DFT results

Calculations on the reaction Hf(tfac)* + Cl* + Htfac(g) → Hf(tfac)2* + HCl(g) (tfac = trifluoroacetylacetonate) at a top Hf atom (originally bonded to 4 O and 3 Cl) on chlorinated (-111)-oriented slab of monoclinic HfO2 with 9.2 × 10¹⁴ chlorine atoms per cm² (simulation cell with a 1.31 nm² cross-section parallel to the surface) with HSE06-D3(BJ)//r2SCAN+rVV10 (remark: not checked against measurements; includes the strain of a crowded layer; may include a rearrangement of the surface) yield a reaction energy of the ligand's uptake of -0.33 eV.
Calculations on the reaction Si-N + H2S → Si-SH + H-N of one molecule with one Si-N bond in amorphous phase of Si3N4 (single reaction site picked for a low TS: breaking bond 1.78 Å, first shell of attacked Si 4 N, first shell of leaving N 3 Si, angles to the bond at leaving atom 116° and 125°) with PBE0-D3(BJ) on r2SCAN+rVV10 geometries (remark: a learned potential made the glass; the molecule splits at another bond first; the attacked bond doesn't fully break) yield a computed HOMO–LUMO gap of the product cell at Γ of 4.90 eV.
Calculations on an O atom (neighbours Ga at 1.88 Å (which has 5 O), Zn at 1.98 Å (4 O), In at 2.22 Å (4 O), In at 2.49 Å (6 O); 3.49 Å from the defect) at an O vacancy (charge +1; the missing O was bonded to 4 In; nearest metals In at 2.2 Å, In at 2.2 Å, In at 2.3 Å, In at 2.3 Å and Ga at 3.8 Å) in amorphous InGaZnO_x (In/Ga/Zn molar ratio 3/1/1) with HSE06 on r2SCAN geometries (remark: not checked against measurements; a learned potential made the glass; it may ionize in a larger cell; this form is never the stable one in HSE06) yield a Fermi contact coupling A_iso of ¹⁷O of -33.9 MHz, a smallest-magnitude principal value of the ¹⁷O hyperfine tensor of -26.1 MHz, an intermediate-magnitude principal component of the oxygen-17 hyperfine interaction of -26.3 MHz and a ¹⁷O hyperfine principal value (largest in magnitude) of -49.2 MHz.
Calculations on adsorbed cyclo-CH2CH2CH2CH2CH2CH2 on the Si-terminated (210) surface of TiSi (indexed with b < c < a) with r2SCAN+rVV10//rev-vdW-DF2 (remark: the same calculation in rev-vdW-DF2 missed its lab check on binding energies) yield an adsorption free energy in the harmonic approximation at 200 °C and 10 Pa of 0.52 eV, an adsorption free energy in the harmonic approximation at 300 °C and 10 Pa of 0.75 eV and an adsorption free energy in the harmonic approximation at 400 °C and 10 Pa of 0.97 eV.
With r2SCAN+rVV10, we obtain for (Al, V):ZrO2, antipolar orthorhombic Pbca, Al/(all cations) = 9.38%, V/(all cations) = 9.38% (cell and ions relaxed to zero stress, single Zr26Al3V3O64 SQS cell) (remark: not checked against measurements) a shortest lattice parameter of the pseudocubic cell of 4.980 Å, an intermediate edge length of the pseudocubic cell of 5.063 Å and a longest pseudocubic axis of 5.217 Å.
With rev-vdW-DF2, we obtain for substitutional As at the Mo site 2.4 Å below the Si-terminated Mo3Si(110) surface (remark: this method missed its lab check on pure metals) a reaction energy of As-for-Mo substitution by AsH3 gas, with 3/2 H2(g) and solid Mo as by-products of 1.03 eV and a solute segregation energy (zero at the corresponding site 4.1 Å deep, negative where this site is more stable) of 0.09 eV.
Calculations on cyclo[CH2CH2CH2CH2CH] adsorbed on N-terminated ε-TaN(10-11) with rev-vdW-DF2 yield a minimum bond length from adsorbed-species carbon to surface tantalum of 2.31 Å, a minimum bond length from adsorbed-species hydrogen to surface tantalum of 2.03 Å, a max. C-C bond length (adsorbate) of 1.55 Å and a C–H bond length in the adsorbate of 1.16 Å.
Calculations on the reaction GaH(g) + H* → GaH2* (insertion in a surface bond) at a surface Al atom on H-covered AlN(0001) (H on three top atoms in four, 1.00 nm² cell) with ωB97M-V//r2SCAN+rVV10 (remark: not checked against measurements) yield an adsorption energy of the reactant before it reacts (negative values mean binding) of -2.61 eV and a product energy referenced to the separated reactants of -2.60 eV.
With harmonic transition-state theory on rev-vdW-DF2, we obtain for cleavage of SiF3CH3* into CH3* and SiF3* on δ-Ni2Si(100) terminated by Ni (axis convention b < a < c) (remark: this method missed its lab check on barriers) a log10 of the forward rate constant in s⁻¹ at 200 °C of 4.2, a log10 of the forward rate constant in s⁻¹ at 300 °C of 5.5, a log10 of the forward rate constant in s⁻¹ at 400 °C of 6.3, a log10 of the backward rate constant in site⁻¹ s⁻¹ at 300 °C and unit coverages of 4.6 and a log10 γ at 300 °C, γ = reaction probability per gas-surface collision of -6.9.
Calculations on the pre-reactive complex for gas-phase ligand exchange between AlF3 and Al(CH3)3 to form Al(CH3)F2 and Al(CH3)2F (spin singlet) with PW6B95-D3(BJ)//ωB97X-D3(BJ) (remark: not checked against measurements) yield a H − H(separated reactants) at 298 K of -67.5 kJ/mol.
With r²SCAN, we obtain for interstitial oxygen in an amorphous HfO2 stack between TaN(001) electrodes (d = 1.9 Å from the electrode's outermost plane, interface 2, 8.0×10¹³ cm^-2) (remark: one site in one model; includes a wider rearrangement of the stack; only its sign was checked against measurements) an electron Schottky barrier shift (positive if the effective work function rises) of -0.12 eV.
With r2SCAN+rVV10, we obtain for the reaction SiH2(g) → SiH2* (addition to dangling bonds; the Si atom bridges the two sites) at two bonded surface atoms (bare Si and bare Si) on otherwise H-terminated Si(110) (cell cross-section 1.25 nm² parallel to the surface) (remark: a structure isn't fully relaxed) a zero-point vibrational energy (ZPVE) correction to the reaction energy of the product relative to the separated reactants of 0.18 eV.
With r2SCAN+rVV10, we obtain for an α-In2Se3-type monolayer of In2S3 (at -4% biaxial strain, uniform polarization reversal at fixed lattice, starting with the fourfold metal below and sixfold above, s is the path length over all atoms) (remark: not checked against measurements) a change in electrostatic potential from the vacuum below to the vacuum above at s = 2.12 Å along the path of -0.22 V and a change in electrostatic potential from the vacuum below to the vacuum above at s = 2.38 Å along the path of 0.00 V.
With r2SCAN+rVV10, we obtain for an unsupported ultrathin film of alpha-phase Al2O3 (corundum, R-3c) consisting of 7 cation layers parallel to (01-12) (4.8 x 4.8 x 13.0 Å reference cell for hkl, uncovered surfaces) (remark: not checked against measurements) an effective coordination number CN_eff for cation plane 1, starting from the termination with the higher vacuum level of 3.8, an effective coordination number CN_eff for cation plane 2, starting from the termination with the higher vacuum level of 5.6, an effective coordination number CN_eff for cation plane 3, starting from the termination with the higher vacuum level of 5.7, an effective coordination number CN_eff for cation plane 4, starting from the termination with the higher vacuum level of 5.8, an effective coordination number CN_eff for cation plane 5, starting from the termination with the higher vacuum level of 5.8 and an effective coordination number CN_eff for cation plane 6, starting from the termination with the higher vacuum level of 5.8.
With r²SCAN, we obtain for HfO2:(La,F) in the polar Pca2₁ phase, 3.12% cation-site La and 1.56% anion-site F (zero stress, single Hf31LaO63F SQS cell, homogeneous polarization switching with polar and spacer layers interchanged) (remark: not checked against measurements) a polarization switching barrier of 61.7 meV per formula unit, a ΔE(reversed − initial), same dopant site occupancy of 13.0 meV per formula unit and a P_sp (half the switching charge along c) of 50.3 μC/cm².
With DD-r2SCAN, we obtain for the aluminum-vacancy pair (Al(Si)–V(O)) in α-quartz SiO2 (lowest formation energy configuration for each q) (remark: not checked against measurements) a lowest diagonal component of the elastic dipole tensor in its principal axes, for charge state +1 and a Fermi level at the valence band edge (positive if it swells the crystal) of -4.4 eV, a median eigenvalue of P_ij for q = +1 and E_F = E_v (positive = lattice expansion) of 2.0 eV and a largest principal value of the elastic dipole tensor in charge state +1 with the Fermi level at the VBM (positive for lattice expansion) of 6.0 eV.